First-principles data

crystal  space group  system  method  remark  result
TiMg2Cl6  Pnnm, no. 58  temperature: 300, grain: 20  r2SCAN+U+rVV10  without scattering by spins  lattice thermal conductivity along the most conductive direction at 300 K (BTE, r2SCAN+U) 4.08 W/m·K; average lattice thermal conductivity of the isotopically pure crystal at 300 K (BTE, r2SCAN+U) 3.62 W/m·K; BTE-calculated LTC along the a axis at 300 K using r2SCAN+U 3.02 W/m·K; lattice thermal conductivity along the b axis at 300 K (BTE, r2SCAN+U) 3.48 W/m·K; κph ∥ c (300 K, BTE, r2SCAN with Hubbard U) 4.08 W/m·K
TbCu2Al  Fm-3m  -  isotropic Eliashberg theory in r2SCAN  -  isotropic Migdal–Eliashberg critical temperature 0.8 K
La2(SeO3)3  Cc  -  HSE06 hybrid DFT  -  calculated smallest direct gap 5.62 eV
Ir2PrSi2  Pnma, no. 62  -  Meep, on r2SCAN  -  image contrast of the mask's dense lines 96.1 %; mask's best-focus shift between two pitches 6.2 nm
PtNi6O8  Fm-3m, no. 225  temperature: 300  Boltzmann equation in r2SCAN+U  without scattering by spins  r2SCAN+U direction-averaged lattice thermal conductivity κL at 300 K 17.2 W/m·K; smallest principal value of the lattice thermal conductivity tensor at 300 K from the Boltzmann transport equation with r²SCAN+U 17.22 W/m·K; κ_lat anisotropy ratio (max/min) at 300 K from BTE calculations using r2SCAN with a Hubbard U correction 1.00
AlC2P  Pmc2_1, no. 26  -  r2SCAN meta-GGA  -  B0 208 GPa
ordered K0.5Na0.5AlTe2  P4/mcc, no. 124  -  r2SCAN+rVV10  -  formation energy -0.88 eV per atom
Mo2PrSi2C  P4/mmm, no. 123  (1 0 3)-oriented surface  r2SCAN meta-GGA  -  E_surf 1.84 J/m^2